Calculated properties

formula & space group & theory & remark & energy of mixing from Mn2Pd3Au6 and Mn2Pd3Ag6 in the C2/m structure [meV/atom] \\
\hline
Mn$_{2}$Pd$_{3}$AgAu$_{5}$ & Cm & WC & doubtful: it includes the strain energy of another functional's geometry & -11.77 \\